DFT results

1. TaNi7 in P-6m2, no. 187, Pd_Ni (site 1 of 3), substitution level 1/21: PBEsol energy of substitution -0.08 eV
2. tetragonal CdHg2ZnTe4 in No. 111, B at the Zn position, substituted fraction x = 1/4: r2SCAN lattice parameter a 6.412 Å, c lattice constant 6.436 Å, avg. dopant–NN distance (4 neighbors) 2.344 Å, change in average atomic volume -1.397 %
3. MgAg2GaF7 in Imma, no. 74, Br_F (next to 1 Ga), substitution level 1/28: AM05 (remark: doubtful: it includes the strain energy of another functional's geometry) energy of substitution 1.74 eV
4. Co3Ni5 in Pmm2, no. 25, neutral V_Ni (site 3 of 5), 32-site supercell, μ_Co at the Co-rich limit: MACE-MPA-0 (machine-learned potential) formation energy E_f 1.53 eV
5. KIrS2, slab cut parallel to the (11-20) plane, ca. 11 Å thick, in the ordered crystal's own setting, outermost K sites occupied by Rb: r2SCAN valence band maximum below the vacuum level 3.01 eV
6. GaSe, neutral Se-on-Ga antisite in a sheet, 36-atom cell, Ga-rich: r2SCAN formation energy E_f 4.71 eV
7. Co2Ni2InSb in P-6m2, no. 187, neutral V_In, pure-element reservoirs, 36-atom supercell: TM (remark: not the ground state; doubtful: it includes the strain energy of another functional's geometry) formation energy E_f 0.10 eV
8. (100) CdSn4Te5 surface in I4/m, no. 87, film 9.8 angstroms in thickness: MS1 conduction band minimum below the vacuum level 3.96 eV
9. Mg2BiPO6 in Cmcm, Si substituting for Bi, 1 in 4: r2SCAN+D3(BJ) calculated largest gap near EF 2.198 eV, calculated E_LUMO − E_HOMO 2.198 eV
10. Co3CuAl2 in P4mm: PET-OMat-S (machine-learned potential) elastic tensor component C44 132.9 GPa, isotropic Poisson ratio (VRH) 0.288, polycrystalline longitudinal elastic wave velocity vl 6.193 km/s, polycrystalline transverse sound velocity 3.377 km/s, elastic-constant Debye temperature TD 493.0 K
11. TiZrTaSe6, Cd_Ti in a sheet, substitution level 1/4: LDA calculated E_LUMO − E_HOMO 0.000 eV
12. Cs2PoAt6 in Fm-3m, no. 225, Al_Po, substitution level 1/4: LDA calculated largest gap near EF 0.249 eV, calculated E_LUMO − E_HOMO 0.000 eV
13. (010) VW2GeSi5 surface in Fmm2, no. 42, film 20.4 angstroms in thickness: HSE06 workfunction 4.34 eV
14. La10In3Sb3 in P-62m, no. 189: HSE06 density of states within about 0.4 eV of the Fermi energy 0.841 states/eV per atom
15. HgGeF6 in R-3, S substituting for F, 1 in 24: r2SCAN total magnetization of the cell 1 μ_B, highest spin magnetic moment among all atomic sites 0.671 μ_B
16. Fe4RuCoAl6 in Cmmm, no. 65: r2SCAN+rVV10 density of states within about 0.4 eV of the Fermi energy 0.501 states/eV per atom, spin polarization near the Fermi level -34.30 %, highest spin magnetic moment among all atomic sites 2.305 μ_B
17. Mo2Ga2C in P6_3/mmc, no. 194, Ge_Ga, substitution level 1/16: r2SCAN lattice parameter a 3.052 Å, c lattice constant 17.90 Å, avg. dopant–NN distance (10 neighbors) 2.876 Å, change in average atomic volume 0.155 %
18. (001) Pt4Ag surface in C2/m, no. 12, film 12.0 angstroms in thickness: TM (remark: doubtful: it includes the strain energy of another functional's geometry) surface energy 2.56 J/m^2
19. HfGe2, (100) film, about 8 Å thick, with Si for the outermost Ge: PBEsol calculated band gap 0.00 eV
20. BaPt2In in P6_3/mmc, no. 194: optB88-vdW (remark: doubtful: it includes the strain energy of another functional's geometry) formation energy per atom -0.70 eV/atom
21. Ca2ZrPbO6 in R3, no. 146: PBEsol formation energy per atom -2.59 eV/atom
22. InAl3Sb4 in I-42m, no. 121: HSE06 calculated largest gap near EF 1.602 eV, calculated E_LUMO − E_HOMO 1.602 eV
23. Co2Cu2Al in R-3m, no. 166: PBEsol density of states within about 0.4 eV of the Fermi energy 0.967 states/eV per atom
24. In2Ga3Sb5 in F222, Cd substituting for Ga (site 2 of 2), 1 in 9: PBEsol+D3 (remark: doubtful: it includes the strain energy of another functional's geometry) energy of substitution 0.71 eV